Calculated properties

When H6LiRb2Rh (P-3m1) is calculated with LDA (remark: doubtful: it includes the strain energy of another functional's geometry), the ΔEf is -0.52 eV per atom.

We ran GGA-PBEsol on NaS2Tm (R-3m) and found that its ΔEf is -1.70 eV per atom.

We ran LDA on MoPt2Se5Te (Cm) (remark: doubtful: it includes the strain energy of another functional's geometry) and found that its ΔEf is -0.29 eV per atom.

We ran r²SCAN on CdHg2S3 (Cmc2_1) and found that its ΔEf is -0.42 eV per atom.

We ran HSE on Fe8Ir (I4/mmm) (remark: doubtful: it includes the strain energy of another functional's geometry) and found that its ΔEf is 0.29 eV per atom.

We ran GGA-PBEsol on C2Cr2N5Ti5 (R3m) and found that its ΔEf is -1.27 eV per atom.

We ran HSE on N4Nb2TaTi (P4mm) (remark: doubtful: it includes the strain energy of another functional's geometry) and found that its ΔEf is -1.23 eV per atom.

We ran r²SCAN on HfZrTi6N8 (Fmmm) and found that its ΔEf is -1.95 eV per atom.

We ran r2SCAN+D3(BJ) on ClNaO3 (P2_13) and found that its ΔEf is -0.78 eV per atom. In the lab, it shows a formation enthalpy of -358.6 kJ/mol (298 K).

We ran vdW-DF-cx on Al2S3 (I4_1md) (remark: doubtful: it includes the strain energy of another functional's geometry) and found that its ΔEf is -1.14 eV per atom. When Al2S3 (P61) is measured, the formation enthalpy is -172.9 kcal/mol, or -1.5 eV/atom (298 K, combustion microbomb calorimetry).

We ran LDA on BaSe3Ti (P3m1) (remark: doubtful: it includes the strain energy of another functional's geometry) and found that its ΔEf is -1.25 eV per atom.

When Hf2Si (P-62m) is calculated with LDA, the ΔEf is -0.72 eV per atom. As measured, Hf2Si (I4/mcm) has a formation enthalpy of -190 kJ/mol (298 K).

We ran r2SCAN+rVV10 on Ni3CuAl6 (P3m1) and found that its ΔEf is -0.55 eV per atom.

When a two-dimensional structure of H6Na2O6Pt (P-3) (1-layer slab) is calculated with r2SCAN+D3(BJ), the ΔEf is -1.15 eV per atom.

We ran PET-OMat-S (machine-learned potential) on CoFeSi (Pnma) and found that its ΔEf is -0.40 eV per atom.

When AuCaPSr (Cm) is calculated with r2SCAN+rVV10, the ΔEf is -0.96 eV per atom.

When monoclinic LaO4V is calculated with LDA (remark: doubtful: it includes the strain energy of another functional's geometry), the ΔEf is -3.27 eV per atom.

We ran TM on BiS6Sc3 (P2_1/m) (remark: doubtful: it includes the strain energy of another functional's geometry) and found that its ΔEf is -1.63 eV per atom.

We ran r²SCAN on Al4NP3 (Cm) and found that its ΔEf is -0.78 eV per atom.

When a two-dimensional structure of CrMn3Te8 (R-3m) (1-layer slab) is calculated with rVV10, the ΔEf is -0.05 eV per atom.

We ran SOGGA on GaIn3Zn4Zr8 (Immm) (remark: doubtful: it includes the strain energy of another functional's geometry) and found that its ΔEf is -0.36 eV per atom.

When AsCaP2 (P-1) is calculated with SCAN (remark: doubtful: it includes the strain energy of another functional's geometry), the ΔEf is -0.70 eV per atom.

When GaRu3Ti2 (P4/mmm) is calculated with vdW-DF-C09 (remark: doubtful: it includes the strain energy of another functional's geometry), the ΔEf is -0.67 eV per atom.

We ran GGA-PBEsol on MgPt4Ni2Pd2 (Imm2) and found that its ΔEf is -0.20 eV per atom.